Computed values

Calculations on Li3VO4 in Pmn21 (+1.6% uniaxial strain along [010]) with SevenNet-0 (machine-learned potential) yield an E_strain of 0.634 meV atom⁻¹ and a stress along the uniaxial loading direction (positive for tension) of 1.155 GPa.
With PET-OMAD-S (machine-learned potential), we obtain for orthorhombic Ba2BiTaO6 in Pmm2 (+4.5% biaxial strain in the (100) plane) an E_strain of 21.29 meV atom⁻¹ and a mean in-plane stress (negative in compression) of 4.266 GPa.
With PET-MAD-S 1.6 (machine-learned potential), we obtain for monoclinic Sb4Se2STe3 in Cm (+4.5% biaxial strain in the (010) plane, other dimensions held) (remark: doubtful: it relaxed to a cell whose proportions differ from the given one's by over 8%) an E_strain of 12.43 meV atom⁻¹ and a mean in-plane stress (negative in compression) of 1.203 GPa.
Calculations on a sheet of Cd2PCl (+1.6% uniaxial strain in its plane, at right angles to a shortest lattice vector) with PBE yield an E_strain of 0.633 meV atom⁻¹ and a uniaxial stress (tension positive) of 0.403 N/m.